Crystal & Symmetry & System & Theory & Remark & Result \\
\hline
IrO$_{2}$ & No. 136 & B interstitial defect, B$_{2}$H$_{6}$ and H$_{2}$ partial pressures of 1 bar each, compound formation neglected & RPBE on rescaled r2SCAN geometries & not checked against measurements; beyond the dilute limit, so only a formal value & log₁₀ c$_{eq}$ (dissolved B atoms per host atom, T = 100 °C) 7.0; log₁₀ c$_{eq}$ (dissolved B atoms per host atom, T = 400 °C) 5.9; log₁₀ c$_{eq}$ (dissolved B atoms per host atom, T = 800 °C) 5.6 \\
bare Ni(111) & - & ordered monolayer of the carboxylic acid C12H24O2 (R-COOH → RCOO* + ½ H2, R = undecyl) & rev-vdW-DF2 & not checked against measurements; a small difference, which magnifies errors & energy change per molecule added on taking the packing density from 3.85 to 4.81 per nm² (negative if energy is released) -1.8 eV; energy change per molecule added on taking the packing density from 4.81 to 5.50 per nm² (negative if energy is released) -1.2 eV \\
amorphous ZnSnO3 & - & reaction Sn-O + NH3 → Sn-NH2 + H-O of one molecule with one Sn-O bond, at one 2.04 Å bond picked as typical, with the attacked Sn bonded to 6 O, and the leaving O to 2 Sn and 1 Zn at angles of 127° and 128° to the bond & PBE0-D3(BJ) on r2SCAN+rVV10 geometries & not checked against measurements; a learned potential made the glass; other bonds change too; the search is unsure in glasses with a metal; includes a lasting rearrangement of the glass & pre-reactive complex energy relative to the separated reactants (free molecule and empty glass) 1.17 eV \\
TaN & No. 189 & Mn interstitial migration & DFT (r2SCAN) & not checked against measurements; a lower path may be missing & energy barrier for migration parallel to [001] 1.37 eV; upper bound on the migration barrier for three-dimensional diffusion 1.79 eV \\
Li_Ti in a-TiSi & - & unweighted average over sites & RPBE on r2SCAN geometries & not checked against measurements; a learned potential made the glass; only 2 sites gave a value; sites were chosen for an easy hop of the host's atom & vacancy-mechanism activation energy referenced to Ti self-diffusion, ΔE$_{m}$ − E$_{b}$ with E$_{b}$ positive for attraction -0.69 eV \\
amorphous Ga-Zn-O with Ga:Zn = 1:5 & - & O atom (bonded to 1 Ga and 2 Zn at 1.82 to 1.96 Å) (the lower in coupling of 2 such), quenched sample no. 7, free of defects & r2SCAN with semicore states & such values missed their lab check; a learned potential made the glass & ¹⁷O QCC (C_Q) 5.00 MHz \\
hafnon (HfSiO$_{4}$) & - & Bi-on-Si substitution & hybrid DFT (HSE06) & spin-orbit coupling matters here, and is left out; a charge may not be stable; the carriers may be the host's own; the host's gap may be too narrow; this method missed its lab check & charge-state transition level (3-/4-) referenced to the VBM 6.64 eV; charge-state transition level (3-/4-) under the CBM 0.60 eV \\
GaAs & - & complex of a Se-on-As substitution and a Ga-site vacancy, charge -1, spin 1/2, about Cs symmetry, nucleus: Ga with 4 As at 2.43 to 2.47 Å, 2.43 Å from the atom with the most spin, mean of 2 alike & PBEsol on HSE06 geometries & probably depends on the cell's size; the isotropic part lacks core polarization & isotropic hyperfine parameter a(⁶⁹Ga) -11.9 MHz; b(⁶⁹Ga) (axial hf term, A∥ = a + 2b) 1.72 MHz \\
surface step Pt(COD)* → Pt(cyclo[CH$_{2}$CH$_{2}$CHCHCH$_{2}$CHCHCH])* + H* on Pt(111) & - & cod: 1,5-cyclooctadiene & RPBE//rev-vdW-DF2 & this method puts whole depositions too far uphill & surface reaction energy ΔE, each adsorbate in its own cell 0.87 eV \\
one O$_{2}$ molecule on suspended single-layer hexagonal BN containing a triangular four-atom vacancy, one N and its three neighbours removed, with 6 edge atoms each passivated by a single H & - & - & rev-vdW-DF2 on r2SCAN+rVV10 geometries & r2SCAN+rVV10 missed its lab check on the few such cases measured; partly strain, at r2SCAN+rVV10's lattice constant & energy of the penetration transition state with respect to the free gas 0.87 eV; activation barrier E$_{a}$ for the physisorbed species to penetrate the sheet 1.00 eV \\
the reaction Co(CH2CHCH2)(CO)2* → Co(CH2CHCH2)(CO)* + CO* on Co/Si-terminated CoSi2(110) & - & - & r2SCAN+rVV10//rev-vdW-DF2 & this method puts whole depositions too far uphill & surface reaction energy ΔE, each adsorbate in its own cell -0.44 eV \\
Hf-substituted GaN (P63mc, Ga-site dopant fraction 1.39%, dopant density 6.1×10²⁰ cm⁻³) & - & periodic neutral impurities, r2SCAN lattice of the undoped host, spin-orbit coupling neglected & DFT (r2SCAN) & not checked against measurements & center of the conduction-band Hf d level relative to the valence band edge 4.49 eV; lower edge of the Hf d level in the conduction band relative to the VBM 4.30 eV; highest energy of the Hf d manifold in the CB relative to the VB edge 4.74 eV; Hf d-level filling in the conduction band 0.0 %; Hf character of the Hf d level in the conduction band 43 % \\
Y on Hf's site near the interface of amorphous HfO2 on amorphous InGaZn4O7 & - & 0.7 Å into the amorphous HfO2 from interface 1, at a site bonded to 5 O & HISS & one site in one model; involves a charge at which the stack's own anions bond to each other; the same calculation in HSE06 missed its lab check & (+1/-1) charge transition level above the VBM of amorphous InGaZn$_{4}$O$_{7}$ 2.17 eV \\
baddeleyite-type HfO$_{2}$ & - & complex of a S-on-O substitution and a W-on-Hf substitution, charge -1, spin 3/2, on the O site with 3 Hf at a mean 2.08 Å, about C1 symmetry, nucleus: W with 5 O at 2.02 to 2.20 Å and 1 S at 2.29 Å, part of the defect and with the most spin & hybrid DFT (HSE06) & - & N↑ − N↓ in the atom's Voronoi cell 2.196 electrons; PAW-sphere s spin population of the atom 0.122 electrons; PAW-sphere p spin population of the atom 0.006 electrons; d-orbital spin population in the atom's PAW sphere 2.018 electrons; f-orbital spin population in the atom's PAW sphere 0.001 electrons \\
ordered Hf$_{0.5}$Zr$_{0.5}$O$_{2}$ & No. 65 & Pd-on-Hf substitution, optimal growth conditions for doping, Pd at -0.08 eV and Hf at -9.21 eV on a chemical-potential scale where the pure elements are 0 & r2SCAN with HSE06 band edges & the host itself is unstable; the chemical potentials are unsure; not checked against measurements & formation energy at the VBM for charge state 0 1.47 eV; formation energy at the VBM for charge state -1 3.84 eV; formation energy at the VBM for charge state -2 6.41 eV; formation energy at the VBM for charge state -3 10.42 eV; formation energy at the VBM for charge state -4 14.68 eV; formation energy with the Fermi level at midgap 1.11 eV \\
dissociation of adsorbed CH$_{3}$CH$_{2}$I into adsorbed C$_{2}$H$_{5}$ and I on O-precovered Ru(0001) (9.8 O atoms per nm²) & - & slab cell with a surface area of 1.02 nm² & harmonic transition-state theory on rev-vdW-DF2 & this method missed its lab check on clean surfaces' barriers; a structure isn't fully relaxed & base-10 logarithm of the forward reaction rate constant in s⁻¹ at 200 °C 7.1; base-10 logarithm of the forward reaction rate constant in s⁻¹ at 300 °C 8.2; base-10 logarithm of the forward reaction rate constant in s⁻¹ at 400 °C 9.1 \\